[r²SCAN+rVV10] AgSCl5 (Imma): EFG Vzz (Ag) = -8.56 ×10²¹ V/m², EFG asymmetry parameter η at the Ag site = 0.85, EFG Vzz (S) = -10.6 ×10²¹ V/m², EFG asymmetry parameter η at the S site = 0.24, magnitude of e²qQ/h at the S site = 17.8 MHz, highest S NQR frequency = 9.00 MHz
[DFT (r2SCAN)] Zr2Se3 (P-31c): EFG Vzz (Se) = -3.00 ×10²¹ V/m², EFG asymmetry parameter η at the Se site = 0.39
[DFT (r2SCAN)] Sr2N2S (C2/c): EFG Vzz (Sr) = -6.40 ×10²¹ V/m², EFG asymmetry parameter η at the Sr site = 0.63, magnitude of e²qQ/h at the Sr site = 47.2 MHz, highest Sr NQR frequency = 7.61 MHz, EFG Vzz (N) = 0.46 ×10²¹ V/m², EFG asymmetry parameter η at the N site = 0.64
[r²SCAN+rVV10] MnCr₂Te₆ (C2/m): EFG Vzz (Mn) = 0.30 ×10²¹ V/m², EFG asymmetry parameter η at the Mn site = 0.46, magnitude of e²qQ/h at the Mn site = 2.37 MHz, highest Mn NQR frequency = 0.685 MHz, EFG Vzz (Cr) = 0.10 ×10²¹ V/m², EFG asymmetry parameter η at the Cr site = 0.74
[r²SCAN+U] ZnTiSn(PO₄)₃ (R3c): EFG Vzz (Zn) = -1.99 ×10²¹ V/m², EFG asymmetry parameter η at the Zn site = 0.00, magnitude of e²qQ/h at the Zn site = 5.87 MHz, highest Zn NQR frequency = 1.76 MHz, EFG Vzz (Ti) = -9.15 ×10²¹ V/m², EFG asymmetry parameter η at the Ti site = 0.00
[r²SCAN+U] SrV₁₀O₁₅ (Cmce): EFG Vzz (Sr) = -4.35 ×10²¹ V/m², EFG asymmetry parameter η at the Sr site = 0.03, magnitude of e²qQ/h at the Sr site = 32.1 MHz, highest Sr NQR frequency = 5.35 MHz
[DFT (r2SCAN)] InGa₂Sn (Pmmn): EFG Vzz (In) = -7.11 ×10²¹ V/m², EFG asymmetry parameter η at the In site = 0.43, magnitude of e²qQ/h at the In site = 133 MHz, highest In NQR frequency = 21.8 MHz, EFG Vzz (Sn) = 9.16 ×10²¹ V/m², EFG asymmetry parameter η at the Sn site = 0.40
[r²SCAN+rVV10] Na₂Y₂ZrSe₆ (C2/m): EFG Vzz (Na) = -0.157 ×10²¹ V/m², EFG asymmetry parameter η at the Na site = 0.08, magnitude of e²qQ/h at the Na site = 0.396 MHz, highest Na NQR frequency = 0.198 MHz, EFG Vzz (Y) = 1.05 ×10²¹ V/m², EFG asymmetry parameter η at the Y site = 0.17
[DFT (r2SCAN)] CuAgIn (Pnma): EFG Vzz (In) = 5.26 ×10²¹ V/m², EFG asymmetry parameter η at the In site = 0.59, magnitude of e²qQ/h at the In site = 98.3 MHz, highest In NQR frequency = 15.9 MHz
[r²SCAN+U] KCoTeO₆ (P312): EFG Vzz (K) = -2.26 ×10²¹ V/m², EFG asymmetry parameter η at the K site = 0.00, magnitude of e²qQ/h at the K site = 3.29 MHz, highest K NQR frequency = 1.64 MHz, EFG Vzz (Co) = -15.7 ×10²¹ V/m², EFG asymmetry parameter η at the Co site = 0.00
[DFT (r2SCAN)] TiCoSn (Pnma): EFG Vzz (Ti) = -1.34 ×10²¹ V/m², EFG asymmetry parameter η at the Ti site = 0.03, magnitude of e²qQ/h at the Ti site = 7.99 MHz, highest Ti NQR frequency = 1.71 MHz, EFG Vzz (Co) = -2.25 ×10²¹ V/m², EFG asymmetry parameter η at the Co site = 0.61
[r²SCAN+rVV10] K2AuBr2Cl2 (Fmmm): EFG Vzz (K) = 0.44 ×10²¹ V/m², EFG asymmetry parameter η at the K site = 0.00, magnitude of e²qQ/h at the K site = 0.641 MHz, highest K NQR frequency = 0.321 MHz, EFG Vzz (Br) = 35.7 ×10²¹ V/m², EFG asymmetry parameter η at the Br site = 0.03
[DFT (r2SCAN)] HgPdTeO₆ (P3̄1c): EFG Vzz (Te) = 6.26 ×10²¹ V/m², EFG asymmetry parameter η at the Te site = 0.00, EFG Vzz (O) = -14.4 ×10²¹ V/m², EFG asymmetry parameter η at the O site = 0.28, magnitude of e²qQ/h at the O site = 8.92 MHz, highest O NQR frequency = 2.64 MHz
[DFT (r2SCAN)] Eu₂SiO₄(CO₃) (P1̄): EFG Vzz (Si) = 1.64 ×10²¹ V/m², EFG asymmetry parameter η at the Si site = 0.51, EFG Vzz (C) = 3.08 ×10²¹ V/m², EFG asymmetry parameter η at the C site = 0.10
[DFT (r2SCAN)] Ba₅Pd₂Ga (I4/mcm): EFG Vzz (Pd) = -6.78 ×10²¹ V/m², EFG asymmetry parameter η at the Pd site = 0.32, magnitude of e²qQ/h at the Pd site = 108 MHz, highest Pd NQR frequency = 31.8 MHz, EFG Vzz (Ga) = -1.06 ×10²¹ V/m², EFG asymmetry parameter η at the Ga site = 0.00
[DFT (r2SCAN)] ScPd₂Si₂ (P4/nmm): EFG Vzz (Sc) = 1.85 ×10²¹ V/m², EFG asymmetry parameter η at the Sc site = 0.00, magnitude of e²qQ/h at the Sc site = 9.87 MHz, highest Sc NQR frequency = 2.11 MHz
[r²SCAN+U] BiNiPtO6 (P42nm): EFG Vzz (Bi) = 18.5 ×10²¹ V/m², EFG asymmetry parameter η at the Bi site = 0.06, magnitude of e²qQ/h at the Bi site = 189 MHz, highest Bi NQR frequency = 31.4 MHz, EFG Vzz (Ni) = -0.94 ×10²¹ V/m², EFG asymmetry parameter η at the Ni site = 0.77
[DFT (r2SCAN)] Ca₂Pd₄Sn₃Sb (P4̄m2): EFG Vzz (Ca) = 0.47 ×10²¹ V/m², EFG asymmetry parameter η at the Ca site = 0.82, magnitude of e²qQ/h at the Ca site = 0.463 MHz, highest Ca NQR frequency = 0.092 MHz, EFG Vzz (Sb) = -15.5 ×10²¹ V/m², EFG asymmetry parameter η at the Sb site = 0.00
[r²SCAN+U] double perovskite NaLaFeWO₆: EFG Vzz (Na) = -0.62 ×10²¹ V/m², EFG asymmetry parameter η at the Na site = 0.52, magnitude of e²qQ/h at the Na site = 1.55 MHz, highest Na NQR frequency = 0.809 MHz, EFG Vzz (La) = -11.5 ×10²¹ V/m², EFG asymmetry parameter η at the La site = 0.18
[DFT (r2SCAN)] Ca₅In₂P₆ (Pbam): EFG Vzz (In) = 11.5 ×10²¹ V/m², EFG asymmetry parameter η at the In site = 0.17, magnitude of e²qQ/h at the In site = 215 MHz, highest In NQR frequency = 35.7 MHz
[DFT (r2SCAN)] Cs₂Mg(H₂P₂O₇)₂·2H₂O (P1̄): EFG Vzz (Cs) = -4.13 ×10²¹ V/m², EFG asymmetry parameter η at the Cs site = 0.16, magnitude of e²qQ/h at the Cs site = 0.343 MHz, highest Cs NQR frequency = 0.073 MHz, EFG Vzz (Mg) = -0.62 ×10²¹ V/m², EFG asymmetry parameter η at the Mg site = 0.17
[DFT (r2SCAN)] TiMo₂NiP₄ (P3̄m1): EFG Vzz (Ti) = -1.40 ×10²¹ V/m², EFG asymmetry parameter η at the Ti site = 0.00, magnitude of e²qQ/h at the Ti site = 8.37 MHz, highest Ti NQR frequency = 1.79 MHz, EFG Vzz (Mo) = -4.23 ×10²¹ V/m², EFG asymmetry parameter η at the Mo site = 0.00
[DFT (r2SCAN)] iridium monoboride (P6̄m2): EFG Vzz (B) = 0.28 ×10²¹ V/m², EFG asymmetry parameter η at the B site = 0.00, magnitude of e²qQ/h at the B site = 0.278 MHz, highest B NQR frequency = 0.139 MHz
[r²SCAN+U] manganese(III) hydrogen pyrophosphate (P2₁/c): EFG Vzz (Mn) = -2.95 ×10²¹ V/m², EFG asymmetry parameter η at the Mn site = 0.11, magnitude of e²qQ/h at the Mn site = 23.5 MHz, highest Mn NQR frequency = 7.04 MHz, EFG Vzz (H) = 2.42 ×10²¹ V/m², EFG asymmetry parameter η at the H site = 0.08
[r²SCAN+rVV10] GaIrCl₆ (C2): EFG Vzz (Ga) = 1.35 ×10²¹ V/m², EFG asymmetry parameter η at the Ga site = 0.07, magnitude of e²qQ/h at the Ga site = 5.58 MHz, highest Ga NQR frequency = 2.79 MHz
[r²SCAN+U+rVV10] FrKMnCl₄ (P2₁/m): EFG Vzz (Mn) = -1.39 ×10²¹ V/m², EFG asymmetry parameter η at the Mn site = 0.87, magnitude of e²qQ/h at the Mn site = 11.1 MHz, highest Mn NQR frequency = 3.00 MHz
[r²SCAN+rVV10] C₁₃H₈BBr₉N₆Pd (P1̄): EFG Vzz (B) = -1.75 ×10²¹ V/m², EFG asymmetry parameter η at the B site = 0.16, magnitude of e²qQ/h at the B site = 1.72 MHz, highest B NQR frequency = 0.863 MHz
[DFT (r2SCAN)] UB12 (Fm-3m): EFG Vzz (B) = -0.79 ×10²¹ V/m², EFG asymmetry parameter η at the B site = 0.94, magnitude of e²qQ/h at the B site = 0.774 MHz, highest B NQR frequency = 0.440 MHz
[DFT (r2SCAN)] ThRu2GeSi (I4mm): EFG Vzz (Si) = 3.02 ×10²¹ V/m², EFG asymmetry parameter η at the Si site = 0.00
[DFT (r2SCAN)] SrCo2As2 (I4/mmm): EFG Vzz (Sr) = -2.16 ×10²¹ V/m², EFG asymmetry parameter η at the Sr site = 0.54, magnitude of e²qQ/h at the Sr site = 15.9 MHz, highest Sr NQR frequency = 2.59 MHz, EFG Vzz (Co) = 1.51 ×10²¹ V/m², EFG asymmetry parameter η at the Co site = 0.87
[r²SCAN+rVV10] Rb₂HgPoS (P2₁/m): EFG Vzz (Po) = -72.0 ×10²¹ V/m², EFG asymmetry parameter η at the Po site = 0.90, EFG Vzz (S) = 15.1 ×10²¹ V/m², EFG asymmetry parameter η at the S site = 0.26, magnitude of e²qQ/h at the S site = 25.3 MHz, highest S NQR frequency = 12.8 MHz
[DFT (r2SCAN)] NaCa2TcH6 (Fm-3m): EFG Vzz (Na) = 0.00 ×10²¹ V/m², EFG Vzz (Ca) = 0.00 ×10²¹ V/m², EFG Vzz (Tc) = 0.00 ×10²¹ V/m², EFG Vzz (H) = 1.19 ×10²¹ V/m², EFG asymmetry parameter η at the H site = 0.00, magnitude of e²qQ/h at the H site = 0.082 MHz